Compound; Symmetry; System; Functional; Remark; Integrated spin magnetization in the atom's Voronoi volume [electrons]
3C-SiC; F-43m; Pt on Si's site, 3C polytype, charge 0, spin 1, about Cs symmetry, nucleus: Si with 4 C at 1.84 to 1.88 Å, 3.13 Å from the atom with the most spin; r²SCAN on HSE06 geometries; the ground state is unsure; 0.023
hafnium silicate; I41/amd; Si–Si defect pair (SiHf–SiHf), charge +2, spin 1, about C1 symmetry, nucleus: Si with 4 O at 1.60 to 1.71 Å, part of the defect, 7.06 Å from the atom with the most spin; PBEsol on HSE06 geometries; -; 0.000